Calculated properties

Formula, System, Functional, Maximum bond angle θ(C-Mo-O) [deg]
gaseous Mo(CO)5(OH2)⁺, "doublet, cation of: aquapentacarbonylmolybdenum", ωB97X-D3(BJ), 180